DFT results

Compound  Symmetry  Functional  Energy of formation [eV per atom]
Ir12NiRu3  Immm  PET-OMat-S (machine-learned potential)  -0.02
Ba₃Sr₃SnGeO₂  R3̄m, #166  DFT (PBEsol)  -1.43
Co₈InGaAl₆  Fmmm, #69  DFT (r2SCAN)  -0.38
Zr2TaSi2  P4/mbm  PET-OMat-S (machine-learned potential)  -0.84